Computed values

We ran r²SCAN+rVV10 on Fe$_4$Pt$_5$ (I4/mmm) and found that its net magnetization is 1.6 Bohr magnetons per atom.
When inverse spinel Mg$_2$SnO$_4$ (Imma) is calculated with DFT (r2SCAN), the average volume per atom is 12 Å3/atom.
We ran DFT (r2SCAN) on Rh$_2$CoAl$_3$ (P4/mmm) and found that its average volume per atom is 13 Å3/atom.
We ran DFT (PBEsol) on CsRb3Ni2O4 (Amm2) and found that its net magnetization is 0.4 Bohr magnetons per atom.
We ran DFT (r2SCAN) on ordered Mg$_{0.2}$Zn$_{0.8}$Se (I-4) and found that its average volume per atom is 23 Å3/atom.
We ran AM05 on CsRbPdH$_2$ (R3m) and found that its average volume per atom is 31 Å3/atom.
When Ti$_2$Si$_5$C$_7$ (R3m) is calculated with r²SCAN+SOC, the conduction-band effective mass is 0.50 m0.
When TiCoAl$_5$ (P4/mmm) is calculated with HISS, the lowest zone-centre optic mode frequency (negative when imaginary) is 202.7 cm-1.
We ran HLE17 on SrPbF$_6$ (Fm-3m) and found that its conduction-band effective mass is 1.32 m0.
We ran DFT (PBEsol) on Mg$_7$Se$_2$Te$_5$ (R3m) and found that its conduction-band effective mass is 0.20 m0.
When Cd4SSe3 (Pm) is calculated with Stillinger-Weber (force field), the average volume per atom is 27 Å3/atom.
When LiZn2GaO4 (I-42m) is calculated with DFT (r2SCAN), the formation energy from the elements is -1.9 eV/atom.